DFT results

rev-vdW-DF2 predicts that Zr substituting for one Si atom at a depth of 2.1 Å in Sc-terminated ScSi(010) (axis convention c < a < b, Zr does not stay on the substitutional site) (remark: a host atom moved far off its site) has a height of the zirconium atom over the uppermost atoms of the pristine surface of -1.48 angstrom, a Zr offset from the lattice site of 0.88 angstrom, a closest zirconium–silicon contact distance of 2.71 angstrom, a closest zirconium–scandium contact distance of 2.80 angstrom, a Zr Bader charge of -0.13 e and a maximum host-atom displacement of 1.47 angstrom.
rev-vdW-DF2 gives Zr substituting for one Ta atom at a depth of 0.8 Å in Si-terminated TaSi$_2$(10$\bar{1}$2) a height of the zirconium atom over the uppermost atoms of the pristine surface of -0.56 angstrom, a Zr offset from the lattice site of 0.23 angstrom, a closest zirconium–silicon contact distance of 2.66 angstrom, a closest zirconium–tantalum contact distance of 3.26 angstrom, a Zr Bader charge of 1.25 e and a maximum host-atom displacement of 0.16 angstrom.
rev-vdW-DF2 gives Zr substituting for one Si atom at a depth of 4.9 Å in Ni/Si-terminated NiSi(111) (lattice parameters b < a < c) a height of the zirconium atom over the uppermost atoms of the pristine surface of -4.62 angstrom, a Zr offset from the lattice site of 0.40 angstrom, a closest zirconium–nickel contact distance of 2.48 angstrom, a closest zirconium–silicon contact distance of 2.81 angstrom, a Zr Bader charge of 1.48 e and a maximum host-atom displacement of 0.54 angstrom.